Calculations on the reaction [C2H3O2]* + Ti(NMe2)4 → NMe2* + [C2H3O2]Ti(NMe2)3 (Ti(NMe2)4 = tetrakis(dimethylamido)titanium) at a full inhibitor layer of acetic acid (bound by AcOH + OH* → C2H3O2* + H2O; 3.4 per nm²) on amorphous SiO2 with 4.1 OH per nm² (1.45 nm² cell, gas at 10 Pa) with transition-state theory on rev-vdW-DF2//r2SCAN+rVV10 (remark: not checked against measurements; from a constrained structure, not a true saddle; one patch of a glass that a learned potential made; the slab has a lower form; with estimated vibrations) yield an Ea(from adsorbed state, 250 °C) in the Arrhenius rate law of 0.80 eV, a log10 of the forward rate constant from the adsorbed state (s⁻¹) at 250 °C of 0.6, a log10 of the reverse rate constant in s⁻¹ at 250 °C of 10.9 and a log10 of the reaction probability at 250 °C of -13.4.